Computed values

| crystal | space group | case | functional | substitution energy [eV] |
|---|---|---|---|---|
| RuCo2Ni2Al5 | Cm | Rh substituting for Co (14-fold site), 1 in 6 | PBEsol | -0.9 |